DFT results

Q: What does transition-state theory on HSE06-D3(BJ)//r²SCAN+rVV10 give for the reaction H* + H* → H2(g) (recombinative desorption) at the two atoms of one dimer (Ge-H and Ge-H) on otherwise clean Si(001)-2×1, with its top two layers of Ge (2.36 nm² supercell) (remark: r2SCAN+rVV10 missed its lab check on barriers; a higher saddle may lie on the way; other bonds change too; the surface rearranged as it relaxed)?
A: The log10 of the rate constant of crossing the barrier in s⁻¹ (400 °C) is -0.7, the log10 of the rate constant of crossing the barrier in s⁻¹ (600 °C) is 2.6, the log10 of the rate constant of crossing the barrier in s⁻¹ (800 °C) is 4.7 and the log10 of the rate constant of crossing the barrier in s⁻¹ (1000 °C) is 6.1.

Task: estimate the transition-state theory on ωB97M-V//r²SCAN+rVV10 with a CCSD(T) cluster correction result for the reaction Si3H8(g) + H* → Si2H5* + SiH4(g) (exchange with a surface group; the molecule's Si atom gives one of its own H atoms to the leaving group, and takes the surface's) at a surface Si atom on H-covered Si(001)-2×1 (2.36 nm² cell) (remark: not checked against measurements).
Answer: log10 of the rate constant of crossing the barrier in s⁻¹ (from the adsorbed state, 800 °C) 4.5 and log10 of the rate constant of crossing the barrier in s⁻¹ (from the adsorbed state, 1000 °C) 5.8

Task: estimate the transition-state theory on r²SCAN+rVV10 result for the reaction O-TaCl4* + BH3 → O-TaHCl3* + BH2Cl (ligand swap with a co-reactant; following O-H* + TaCl5 → O-TaCl4* + HCl; the grafted Ta is bonded to one O and one OH of the surface) on α-cristobalite SiO2(101) with 4.9 single silanols per nm² (1.63 nm² cell) (remark: not checked against measurements; the products lie above the transition state; the saddle may be that of another motion).
Answer: log10 of the rate constant of crossing the barrier in s⁻¹ (from the adsorbed state, 300 °C) 5.4 and log10 of the rate constant of crossing the barrier in s⁻¹ (from the adsorbed state, 400 °C) 6.9

Q: What does transition-state theory on rev-vdW-DF2//r²SCAN+rVV10 give for the etch step (*Ge)2(*GeH)GeF + HF(g) + NH3(g) → (*Ge)2GeF2 + *GeH2 + NH3(g) (HF breaking the Ge-Ge dimer bond, with NH3 as the proton's relay) on germanium (100) surface in the 2×1 reconstruction with one hydrogen atom at each end of every dimer (cell area 1.28 nm²) (remark: r2SCAN+rVV10 missed its lab check on barriers)?
A: The log10 of the rate constant of crossing the barrier in s⁻¹ (from the adsorbed state, 25 °C) is 0.5, the log10 of the rate constant of crossing the barrier in s⁻¹ (from the adsorbed state, 250 °C) is 5.5 and the log10 of the rate constant of crossing the barrier in s⁻¹ (from the adsorbed state, 600 °C) is 8.2.

Q: What does transition-state theory on rev-vdW-DF2//r²SCAN+rVV10 give for the reaction C (second layer) + Si (top layer) → C (top layer) + Si (second layer) (direct exchange between the top two layers; the two bonded atoms swap places directly, with no adatom or vacancy to help) on Si(001)-(2×1):H (2.36 nm² supercell) (remark: not checked against measurements; a spin crossing wasn't calculated; a structure isn't fully relaxed; its electronic state is in doubt)?
A: The log10 of the rate constant of crossing the barrier in s⁻¹ (400 °C) is -7.4, the log10 of the rate constant of crossing the barrier in s⁻¹ (600 °C) is -2.6, the log10 of the rate constant of crossing the barrier in s⁻¹ (800 °C) is 0.5 and the log10 of the rate constant of crossing the barrier in s⁻¹ (1000 °C) is 2.6.

Task: estimate the transition-state theory on RPBE//r²SCAN+rVV10 result for the etch step *MoCl4 + *Cl → MoCl5(g) (the Mo is an adatom, and takes Cl from the terrace) on Mo(110) whose terrace holds 5.4 Cl atoms per nm² (1.12 nm² supercell) (remark: not checked against measurements; the products lie above the transition state).
Answer: log10 of the rate constant of crossing the barrier in s⁻¹ (25 °C) 5.4, log10 of the rate constant of crossing the barrier in s⁻¹ (250 °C) 8.6 and log10 of the rate constant of crossing the barrier in s⁻¹ (600 °C) 10.3

Q: What does transition-state theory on r²SCAN+rVV10 give for the reaction NH2* + H* → NH3(g) (recombinative desorption) at an adatom and the nearest rest atom (N-H and Al-NH2) on otherwise H-covered AlN(0001)-2×2 with N adatoms (cell area 1.00 nm²) (remark: this method missed its lab check on barriers; the products lie above the transition state)?
A: The log10 of the rate constant of crossing the barrier in s⁻¹ (1100 °C) is 5.1, the log10 of the rate constant of crossing the barrier in s⁻¹ (1350 °C) is 6.3 and the log10 of the rate constant of crossing the barrier in s⁻¹ (1600 °C) is 7.1.

Task: estimate the transition-state theory on HSE06-D3(BJ)//r²SCAN+rVV10 result for the reaction N-H* + MoO2Cl2 → N-MoO2Cl* + HCl (first ligand exchange) on aminated monoclinic HfO2(001), with 3.8 bridging NH2 and 3.8 bridging OH per nm² (1.06 nm² supercell) (remark: r2SCAN+rVV10 missed its lab check on barriers; a higher saddle may lie on the way; a lower path may exist; the products lie above the transition state).
Answer: log10 of the rate constant of crossing the barrier in s⁻¹ (from the adsorbed state, 100 °C) -6.8, log10 of the rate constant of crossing the barrier in s⁻¹ (from the adsorbed state, 200 °C) -2.5, log10 of the rate constant of crossing the barrier in s⁻¹ (from the adsorbed state, 300 °C) 0.3 and log10 of the rate constant of crossing the barrier in s⁻¹ (from the adsorbed state, 400 °C) 2.3

Task: estimate the transition-state theory on r²SCAN+rVV10 result for the reaction O-H* + O-Si(SiCl3)Cl2* → (O)2Si(SiCl3)Cl* + HCl (later ligand exchange; following O-H* + Si2Cl6 → O-Si(SiCl3)Cl2* + HCl; the grafted Si is bonded to one O of the surface; SiCl3 = trichlorosilyl) on amorphous InGaZnO$_{4}$ with 6.9 OH/nm² (1.16 nm² supercell) (remark: this method missed its lab check on barriers; may be largely strain; one patch of a glass that a learned potential made).
Answer: log10 of the rate constant of crossing the barrier in s⁻¹ (100 °C) 7.9, log10 of the rate constant of crossing the barrier in s⁻¹ (200 °C) 8.9, log10 of the rate constant of crossing the barrier in s⁻¹ (300 °C) 9.5 and log10 of the rate constant of crossing the barrier in s⁻¹ (400 °C) 10.0

Q: What does transition-state theory on rev-vdW-DF2//r²SCAN+rVV10 give for the reaction N-H* + BCl3 → N-BCl2* + HCl (first ligand exchange) on β-Si3N4(0001) with 6.0 NH2 and 6.0 NH per nm² (1.50 nm² cell) (remark: r2SCAN+rVV10 missed its lab check on barriers; the saddle may be that of another motion)?
A: The log10 of the rate constant of crossing the barrier in s⁻¹ (from the adsorbed state, 100 °C) is 1.6, the log10 of the rate constant of crossing the barrier in s⁻¹ (from the adsorbed state, 200 °C) is 4.0, the log10 of the rate constant of crossing the barrier in s⁻¹ (from the adsorbed state, 300 °C) is 5.6 and the log10 of the rate constant of crossing the barrier in s⁻¹ (from the adsorbed state, 400 °C) is 6.7.

Task: estimate the transition-state theory on HSE06-D3(BJ)//r²SCAN+rVV10 result for the etch step *OH + *OH → *O + H2O(g) (H2O forming from OH and a neighbouring OH; once the site has reacted with 2 HBr) on bare rutile TiO2(110) (1.15 nm² cell) (remark: not checked against measurements; sensitive to the slab's thickness; the initial surface may have a lower form; the products lie above the transition state).
Answer: log10 of the rate constant of crossing the barrier in s⁻¹ (25 °C) -12.0, log10 of the rate constant of crossing the barrier in s⁻¹ (250 °C) -1.2 and log10 of the rate constant of crossing the barrier in s⁻¹ (600 °C) 4.5

Task: estimate the transition-state theory on rev-vdW-DF2//r²SCAN+rVV10 result for the reaction O-Hf(C5H5)(NMe2)2* + H2O → O-Hf(C5H5)(NMe2)(OH)* + HNMe2 (co-reactant's ligand exchange; following O-H* + HfCp(NMe2)3 → O-Hf(C5H5)(NMe2)2* + HNMe2; the grafted Hf is bonded to two O of the surface) on hydroxylated monoclinic ZrO$_{2}$($\bar{1}$11) with 4.5×10¹⁴ cm⁻² bridging OH groups (1.33 nm² supercell) (remark: r2SCAN+rVV10 missed its lab check on barriers; a higher saddle may lie on the way; the barrier may be largely the molecule's release from another site).
Answer: log10 of the rate constant of crossing the barrier in s⁻¹ (from the adsorbed state, 400 °C) 6.9